Computed values

Formula; Space group; Case; Functional; Result
HfO2; Pca21; Si on Hf's site, charge 0, C1 symmetry, atom: the defect's Si, with 6 O as neighbours; HSE06 at r²SCAN's lattice; Einstein frequency along the stiffest axis (all other atoms fixed, 96-site supercell, single k-point) 514 1/cm
4H-silicon carbide; -; F at the C position paired with Sc at the Si position, 4H polytype, charge +1, Cs symmetry, atom: the defect's F, with 2 Si and 1 Sc as neighbours; HSE06 at r²SCAN's lattice; highest local vibrational mode (LVM) frequency with only this atom allowed to move 405 1/cm
zincblende gallium phosphide; -; H interstitial defect paired with a H interstitial defect, charge 0, D2d symmetry, atom: the other of the defect's two H, with 1 H as neighbours; r2SCAN; "highest local vibrational mode (LVM) frequency with only this atom allowed to move 2944 1/cm; ν̃_E (intermediate-stiffness axis, all other atoms fixed) 732 1/cm; lowest vibrational wavenumber from the single-atom partial Hessian (all other atoms frozen) 405 1/cm"
hafnon (hafnium silicate); -; F at the O position paired with Ti at the Hf position, charge -1, Cs symmetry, atom: the defect's F, with 1 Si and 1 Hf as neighbours; r2SCAN; "highest local vibrational mode (LVM) frequency with only this atom allowed to move 627 1/cm; ν̃_E (intermediate-stiffness axis, all other atoms fixed) 287 1/cm; lowest vibrational wavenumber from the single-atom partial Hessian (all other atoms frozen) 209 1/cm"
w-aluminum nitride; -; Si at the Al position paired with Si at the Al position, charge 0, C1 but nearly Cs symmetry, atom: the defect's Si with the shorter distance to its nearest N, with 4 N as neighbours; r2SCAN; "highest local vibrational mode (LVM) frequency with only this atom allowed to move 599 1/cm; ν̃_E (intermediate-stiffness axis, all other atoms fixed) 534 1/cm; lowest vibrational wavenumber from the single-atom partial Hessian (all other atoms frozen) 520 1/cm"
h-boron nitride; -; C at the B position paired with O at the N position, at the measured lattice, charge 0, Cs symmetry, atom: the defect's C, with 2 N as neighbours; PBEsol; highest local vibrational mode (LVM) frequency with only this atom allowed to move 907 1/cm
wurtzite gallium nitride; P63mc, No. 186; Be at the Ga position paired with Si at the Ga position, charge 0, Cs symmetry, atom: the defect's Si, with 4 N as neighbours; r2SCAN; "highest local vibrational mode (LVM) frequency with only this atom allowed to move 558 1/cm; ν̃_E (intermediate-stiffness axis, all other atoms fixed) 534 1/cm; lowest vibrational wavenumber from the single-atom partial Hessian (all other atoms frozen) 509 1/cm"
cubic diamond (carbon); -; O at a substitutional site, charge -2, Cs but nearly C2v symmetry, atom: the defect's O, with 2 C as neighbours; RPBE at r²SCAN's lattice; highest local vibrational mode (LVM) frequency with only this atom allowed to move 908 1/cm